formula & symmetry & system & method & remark & result \\
\hline
bare Si(100), with buckled dimers (p(2×2)) & - & C atom (in C8H21N2Si; bonded to 3 H and C; one of 6 alike) of reacted SiH2(NHtBu)2 (split into C8H21N2Si (on Si) and H (on Si)), coverage 0.42 per nm² & PBEsol ΔSCF on r2SCAN+rVV10 geometries & its lab check passed, but had no case like this; other products may be lower & EB(C 1s) (adsorbate-free surface E_vac = 0, calibrated to one experimental line) 289.88 eV \\
amorphous Ga2O3 (a-Ga2O3) & - & O atom (neighbours Ga at 1.85 Å (which has 4 O), Ga at 1.91 Å (5 O), Ga at 1.96 Å (5 O); 2.31 Å from the defect) at an O vacancy (charge +2; the missing O was bonded to 4 Ga; nearest metals Ga at 2.1 Å, Ga at 2.2 Å, Ga at 2.3 Å, Ga at 2.5 Å and Ga at 3.4 Å), smeared by 1 eV, energy axis anchored to the peak position measured for ZnO & r2SCAN with a full core hole & not checked against measurements; a learned potential made the glass & X-ray absorption cross-section σ at O K-edge peak 1 of 4 1.19 Mb; cross section at the 2nd of 4 maxima in the O K-edge NEXAFS 1.00 Mb; peak absorption cross section σ_peak at the oxygen K edge (3rd peak out of 4) 0.79 Mb; absolute height of the 4th of 4 oxygen K-edge XAS peaks 0.64 Mb \\
wurtzite AlN & P6_3mc & Ti(Al)-Ge(Al), charge -1, spin 1/2, about Cs symmetry, nucleus: Ti with 4 N at 1.88 to 2.20 Å and 1 Ge at 2.62 Å, part of the defect and with the most spin & r2SCAN on HSE06 geometries & transition-metal guests' couplings missed their lab check; much of the isotropic part may be the PAW potential's error; the orbital term is left out, and may be large; in a test radical the isotropic part was over 25% off the all-electron value & ⁴⁷Ti isotropic hyperfine coupling constant 17.0 MHz \\
amorphous SiO2 with 4.1 OH/nm² & - & band of the Si-O stretch of OH bonded to Si (mixed with the motion of the slab's own bonds; the lower in wavenumber of 2 such; 3 modes per cell), cell area 1.5 nm² & DFT (PBEsol) & not checked against measurements; one small patch, and a learned potential made the glass & IR intensity per cell with the field normal to the surface 64 km/mol \\
BHF(a) → BH(a) + F(a) on the Ir(100) facet & - & - & optB88-vdW//rev-vdW-DF2 & not checked against measurements & ΔE_rxn (species adsorbed separately) 0.03 eV \\
Ni(EtCp)2 adsorbed on Al-terminated Ni2Al3(10-11) & - & - & detailed balance with unit sticking on optB88-vdW//rev-vdW-DF2 & the same calculation in rev-vdW-DF2 missed its lab check on binding energies & log10 of the rate constant for desorption in s⁻¹ at 200 °C -2.8; log10 of the rate constant for desorption in s⁻¹ at 300 °C 1.2; log10 of the rate constant for desorption in s⁻¹ at 400 °C 4.0 \\
amorphous HfO2 with 6.7 F per nm² & - & intact adsorbed SiCl4, coverage 0.84 per nm² & r2SCAN on r2SCAN+rVV10 geometries & one small patch, and a learned potential made the glass; the surface is metastable, as it has a lower form; at best metastable, as a reacted form is lower & change in vacuum level on adsorption (after minus before) -0.39 eV \\
H interstitial in an amorphous In-Ga mixed oxide (In:Ga = 1:1 by moles of metal) & - & mean over samples & r2SCAN + transition-state theory & a learned potential made the glass; the activation energy is too high, to judge by measurements & trap-limited defect diffusivity at 100 °C as log10(D in cm²/s), EF at the CBM, trapping in charge state -1 -18.7; trap-limited defect diffusivity at 200 °C as log10(D in cm²/s), EF at the CBM, trapping in charge state -1 -15.0; trap-limited defect diffusivity at 300 °C as log10(D in cm²/s), EF at the CBM, trapping in charge state -1 -12.7; trap-limited defect diffusivity at 400 °C as log10(D in cm²/s), EF at the CBM, trapping in charge state -1 -11.0 \\
reaction Al(CH3CH(CH2)CH3)3* → Al(CH3CH(CH2)CH3)2* + CH3CH(CH2)CH3* on Al/Sc-terminated Al3Sc(111) precovered with 2.0 (MeCp) per nm² & - & surface cell area 2.03 nm² & rev-vdW-DF2 & the surface itself rearranges & Al–C distance in the transition state, breaking bond 2.74 Å; imaginary frequency of the transition state (magnitude, rigid slab) 60 cm^-1; q_ads(TS), net Bader charge -0.93 e; E_ZPE(TS) − E_ZPE(IS) 0.00 eV \\
hydroxylated m-ZrO2(-111) slab with 4.5 bridge-bonded OH per nm² of surface & - & N atom (bonded to C and N, and to Zr of the surface) of intact adsorbed 1,2,4-triazole, 0.75 nm⁻² coverage & HSE06 ΔSCF on r2SCAN+rVV10 geometries & not checked against measurements & core-level N 1s binding-energy shift (relative to N bonded to C and N in gaseous triazole) -0.69 eV \\
shorted capacitor of polar (Pca21) Hf0.5Zr0.5O2 (001) on Ti-ended TiN(111) and under Ir(111) & - & 8 cation planes thick, ordered alloy, rock-salt TiN and fcc Ir strained to fit the film, abrupt single-domain model, polarization counted from cubic fluorite & RPBE on r2SCAN+rVV10 geometries & not checked against measurements; the top electrode is strained by up to 6.9%; such voltages were far off in lab checks, mostly with the wrong sign & built-in potential at zero displacement field (top minus bottom electron barrier) 1.52 V \\
cleavage of the Si–O bond by HF in water for the Si(OH)2F-OSiH3 cluster model of SiO2 & - & microsolvated by 2 extra waters, 1 mol/L etchant, associative route & r2SCAN-D4/SMD//B3LYP-D4 & this method missed its lab check; the change with temperature is unreliable & log10 of the Eyring rate constant per bond (s⁻¹) at 80 °C and 1 M etchant 5.8 \\
beta-Si3N4 (10-10) (clean surface) & - & Cl atom (bonded to Si) of intact adsorbed SiH2Cl2, 0.76 nm⁻² coverage & HSE06 ΔSCF on r2SCAN+rVV10 geometries & not checked against measurements; at best metastable, as a reacted form is lower & chemical shift ΔEb of the chlorine 2p3/2 binding energy relative to chlorine bonded to silicon in SiH2Cl2 vapour -0.12 eV \\
B at an Ta site in a-Ni50Ta50 & - & averaged over sites & RPBE on r2SCAN geometries & the same calculation in r2SCAN missed its lab check; a learned potential made the glass; some hops differ from the host atom's; only 1 site gave a value; sites were chosen for an easy hop of the host's atom & Q − Q_self for the vacancy hop, with Ta as the self-diffusing atom (barrier difference less binding) 0.78 eV \\
cubic diamond (C) & - & Zn(C), neutral defect with 2 unpaired electrons & DFT (PBEsol) & rough, as its spin state depends on the k-points & nearest-neighbor Zn–C distance 1.76 Å; spring constant for stretching between zinc and the closest carbon atom 26.3 eV/Å²; interatomic distance r between Zn and its 2nd–4th closest C atoms 1.81 Å; radial force constant kr between Zn and each of the 2nd to 4th closest neighbouring C atoms 17.8 eV/Å² \\
Ni2Si & Pnma & freestanding 1.23 nm (100) film, 30-layer slab, Ni-terminated on both sides, outermost Ni–Ni interlayer spacing 0.63 Å before relaxation & RPBE on rescaled r2SCAN geometries & not checked against measurements & excess energy with respect to bulk at 0 K 0.176 eV per atom; (E − E_bulk)/A at 0 K (A the nominal surface area) 1.57 J/m2 \\
bare hexagonal La2O3(0001) & - & Cl atom (in ClF; bonded to F, and to La of the surface) of reacted ClF3 (split into ClF (on La) and 2 × F (on La)), coverage 0.83 per nm² & r2SCAN ΔSCF on r2SCAN+rVV10 geometries & not checked against measurements; other products may be lower; a little less sure, as it converged slowly & Cl 2p3/2 BE shift from Cl with 3 bonded F neighbors in ClF3 vapor -7.53 eV; screening contribution to the Cl 2p3/2 binding energy shift with respect to Cl bound to 3 F atoms in gaseous ClF3 -3.10 eV \\
GaN(0001) with a 3/4 ratio of F to top-layer Ga, after replacement of 1.0 N per nm² with 3 F per N & - & reaction N(surface) + 3 HF(g) → 3 F(surface) + NH3(g), 1.05 nm² surface cell & HSE06//r2SCAN+rVV10 & not checked against measurements; a rebuilt layer, which a real surface needn't reach; the polar slab has an unscreened field & mean reaction energy between zero coverage and this coverage -2.37 eV \\
aqueous Si(OSiH3)(OH)2-OSiH3 + HF2⁻ reaction (Si–O cleavage, SiO2 cluster model) & - & microsolvated by 6 extra waters, 1 mol/L etchant, associative route & r2SCAN-D4/SMD//B3LYP-D4 & this method missed its lab check & relative Gibbs energy of the pre-reactive complex (25 °C, separated reactants as zero) 9.0 kJ mol⁻¹; ΔG_TS1 relative to the sum of the isolated reactants (Si–F bond making, T = 25 °C) 35.1 kJ mol⁻¹; Gibbs free energy at 25 °C of adduct intermediate Int1 referenced to the infinitely separated reactants 32.5 kJ mol⁻¹; Gibbs energy ΔG of the 2nd intermediate (addition complex) relative to the infinitely separated reactants at 25 °C 33.9 kJ mol⁻¹; free energy of the third transition state (Si-O bond breaking) with respect to the isolated reactants at 25 °C 34.2 kJ mol⁻¹; product-complex free energy at 25 °C, referenced to the free reactants 13.5 kJ mol⁻¹ \\
GaN (wurtzite), Mg content 8.33% and Zr content 8.33% of cation sites & - & (0001) thin film, 0% epitaxial strain, one Ga40Mg4Zr4N48 SQS supercell, lowest unconstrained path found for ferroelectric switching of 48 f.u. & DFT-LDA & not checked against measurements & polarisation switching barrier 103.7 meV per formula unit \\
amorphous GaZnO_x (Ga/Zn = 1/5) & - & Zn atom (bonded to 4 O; 3.68 Å from the defect) at an O vacancy holding one H (charge -1; as H on metal; the missing O was bonded to 1 Ga and 3 Zn; nearest metals Ga at 1.6 Å, Zn at 1.7 Å, Zn at 2.1 Å, Zn at 2.2 Å and Zn at 3.0 Å) & r2SCAN meta-GGA & such values missed their lab check; a learned potential made the glass; it may ionize in a larger cell; metals trap two of the electrons, and in HSE06 such forms are almost never as stable as charge +1 & C_Q(⁶⁷Zn) 16.6 MHz; quadrupolar asymmetry 0.62 \\
acid hydrolysis of the B-O bond in B(OH)2-OSi(OH)3 (a borosilicate glass cluster model) with H3O⁺ in aqueous solution & - & 6 extra explicit H2O, [etchant] = 1 M, associative alternative to the lowest pathway found & LC-ωPBE-D3(BJ)/SMD//B3LYP-D4 & this method missed its lab check; probably too high, as the hydronium must stay beside the bond & effective activation Gibbs energy at 25 °C (maximum rise above the lowest preceding minimum, reactants included) 55.2 kJ mol⁻¹ \\
ordered Hf0.5Zr0.5O2 & Pc & S(O), O site, CN = 2 Hf + 1 Zr, ⟨d⟩ = 2.11 Å, M = 1 μB (q = +3) and 0 μB (q = +2), metastable geometry for q = +3 & r2SCAN meta-GGA & one charge is never the lowest (negative U); one charge would lose its carrier to a band; the host itself traps this carrier about as well; this method missed its lab check & (+3/+2) CTL above the VBM -0.13 eV; (+3/+2) CTL below the CBM 4.59 eV \\
atomic nitrogen on the bare TiC(100) surface & - & adsorbate density 0.82 nm^-2 & RPBE & a bond of the surface opens & d_min(N_ads-C_surf) 1.22 Å \\